Compound & Symmetry & Functional & Remark & E$_{form}$ [eV atom⁻¹] & experimental value \\
\hline
Ag$_2$CuSbSe$_4$ & I$\bar{4}$, no. 82 & PET-MAD-S 1.6 (machine-learned potential) & - & -0.2 & - \\
RbCdInCl$_6$ & P312, no. 149 & SevenNet-l3i5 (machine-learned potential) & - & -1.4 & - \\
Ta$_2$Fe$_2$MoNi & C2/m, no. 12 & PET-OMat-S (machine-learned potential) & - & -0.1 & - \\
Rb$_2$K$_3$AuO$_2$Te & Pmm2, no. 25 & r2SCAN meta-GGA & - & -1.2 & - \\
RbSnInBr$_5$Cl & P1, no. 1 & HSE06 hybrid DFT & - & -1.2 & - \\
In$_3$Al$_2$As$_3$P$_2$ & R3m, no. 160 & GGA-PBEsol & - & -0.3 & - \\
CsKScBiSe$_4$ & P2/m, no. 10 & GGA-PBEsol & - & -1.2 & - \\
SbS$_2$ & C2/m, no. 12 & HSE06+D3(BJ) & - & -0.3 & - \\
Mg$_2$ZnO$_3$ & P2$_1$/m, no. 11 & GGA-PBEsol & - & -2.3 & - \\
Cs$_5$AgBr$_4$ & I4/mmm, no. 139 & PET-MAD-S 1.6 (machine-learned potential) & - & -1.7 & - \\
V$_2$CSn MAX phase & P6$_3$/mmc, no. 194 & SOGGA11 & - & -0.6 & - \\
Ag$_2$ScPd$_2$ & C2/m, no. 12 & r2SCAN meta-GGA & - & -0.5 & - \\
lanthanum aluminium oxide & Imma, no. 74 & HSE06 hybrid DFT & - & -3.4 & LaAlO3 (perovskite, R-3c): formation enthalpy = -1801.6 kJ/mol (298 K) \\
CuTe$_2$S & Cm, no. 8 & r2SCAN meta-GGA & - & 0.0 & - \\
C15 TiCo$_2$ & Fd$\bar{3}$m, no. 227 & RPA@r²SCAN & - & -0.2 & - \\
In2SbAs & I-42d & rSCAN & doubtful: it includes the strain energy of another functional's geometry & -0.3 & - \\
RbHCl2 & I4/mcm & GGA-PBEsol & - & -1.3 & - \\
Zn4SSe2Te & I-42m & GGA-PBEsol & - & -0.6 & - \\
Ti$_2$CN & P3m1, no. 156 & r2SCAN meta-GGA & - & -1.5 & - \\
SrCd$_3$In$_6$O$_{12}$Te & R3m, no. 160 & r²SCAN+D3(BJ)-ATM & doubtful: it includes the strain energy of another functional's geometry & -1.5 & - \\
Ti$_6$Al$_2$N & P$\bar{3}$m1, no. 164 & GGA-PBEsol & - & -0.7 & - \\
TiAsH & F-43m & HSE06 hybrid DFT & - & 0.0 & - \\
BaBi$_2$O$_4$ & R$\bar{3}$m, no. 166 & r²SCAN+D3(BJ) & - & -1.8 & - \\
Cd$_2$HgZnS$_4$ & R3m, no. 160 & HSE06 hybrid DFT & doubtful: it includes the strain energy of another functional's geometry & -0.7 & - \\